When V$_{N}^{×}$ in N3 O2 Ti8 (No. 12) (N-rich limit) is calculated with r2SCAN, the energy of formation is 3.90 eV.